Calculated properties

bare hexagonal La2O3(0001), F atom (bonded to Mo, and to 2 La of the surface; one of 2 alike) of intact adsorbed MoF6, coverage 0.83 per nm² by r2SCAN+rVV10 (remark: partly dissociated, with a bond stretched by over 18%; at best metastable, as a reacted form is lower; a bond of the surface opens) => F–Mo bond length 2.16 Å, smallest r(F–La) to a substrate atom 2.53 Å, maximum F–La bond distance to the substrate 2.55 Å, height z (z = 0 at the top heavy atom of the adsorbate-free surface) 0.9 Å
tetragonal Ti2CN [I41/amd, #141], lithium hopping between interstitial positions, an ordered alloy by optB86b-vdW on r2SCAN geometries (remark: not checked against measurements) => migration energy along [100] 1.47 eV, activation energy for migration in three dimensions 1.55 eV, transition-state solution energy of Li, highest saddle, vs. elemental bulk Li 5.44 eV
amorphous mixed oxide of indium, gallium and zinc in the atomic proportions 5:1:3, In atom (bonded to 5 O; to 6 O without the defect; 2.68 Å from the defect) at an O vacancy with one H 2.5 Å away (charge -1; as H on metal; the missing O was bonded to 3 In and 1 Zn; the metals nearest to the vacant site are In at 1.6 Å, In at 1.8 Å, Zn at 2.7 Å, In at 2.7 Å and In at 3.3 Å) by LAK on r2SCAN geometries (remark: such values missed their lab check, which had only other elements; a learned potential made the glass; metals trap two of the electrons, and in HSE06 such forms are almost never as stable as charge +1) => QCC C_Q for In-115 -234 MHz
rutile titania, fluorine-for-oxygen substitution neighboring a fluorine-for-oxygen substitution (F_{O}–F_{O}), charge 0, spin 1, about C2 symmetry, nucleus: O with 3 Ti at 1.87 to 2.03 Å, 2.03 Å from the atom with the most spin, mean of 2 alike by PBEsol on HSE06 geometries => isotropic ¹⁷O HFCC 1.88 MHz, anisotropic ¹⁷O hyperfine coupling constant b (A∥ = a + 2b) -0.92 MHz, spin density integrated over the atom's Voronoi cell 0.011 electrons